Simulation summary

With HSE06, we obtain for intermetallic Hf2InGa [P4/mmm] a near-Fermi-level density of states (DOS, window half-width ≈ 0.2 eV) of 0.464 states/eV per atom, a Voigt–Reuss–Hill shear modulus of 61.77 GPa, a Young's modulus E in the Hill approximation of 156.1 GPa, a single-crystal elastic constant C11 of 205.4 GPa, a single-crystal elastic constant C12 of 61.21 GPa and a single-crystal elastic constant C13 of 68.39 GPa.
Calculations on K5CuO4 [C2/m] with r2SCAN yield a V/N of 19.1 Å3/atom.
With SevenNet-l3i5+D3(BJ) (machine-learned potential), we obtain for calcium magnesium telluride (Ca4MgTe5) [Immm] an elastic-constant Debye temperature TD of 230.2 K.
Calculations on VTiSiC3 [P3m1] (+2.4% shear strain between [11-20] and [1-100]) with WC yield a near-Fermi-level density of states (DOS, window half-width ≈ 0.2 eV) of 0.432 states/eV per atom, an energy difference ΔE with respect to the unstrained lattice of 2.066 meV per atom and a σ_shear of 2.393 GPa.
Calculations on TiF3 [Pm-3m] with SevenNet-l3i5 (machine-learned potential) yield a lowest optical phonon frequency at Γ (imaginary shown as negative) of 173.1 cm-1.
Calculations on Bi2Sc2STe5 [R3m] with rVV10 yield a V/N of 31.7 Å3/atom.
With DSH, we obtain for Ga2AlBN4 [P-42m] (+0.75% shear strain between [100] and [001]) a computed band gap of 4.70 eV.
Calculations on Zn4VPN6 [Cm] with DD-r2SCANH yield a computed Eg (direct) of 3.084 eV.
With LAK, we obtain for intermetallic RuTiAl [I4mm] (+2.25% shear strain between [110] and [001]) a computed band gap of 0.00 eV.
Calculations on Cs2NbOF5 [I4mm] with r2SCAN+D3(BJ)-ATM yield an εs of 6.0.
Calculations on Ba2HfOS3 [Immm] with HSE06 yield a computed band gap of 2.62 eV.
Calculations on zinc-blende SiGe (+3.6% biaxial strain in the (111) plane) with GFN1-xTB (tight binding) yield an energy difference ΔE with respect to the unstrained lattice of 26.46 meV per atom and an average in-plane stress (σxx + σyy)/2 (tensile > 0) of 4.701 GPa.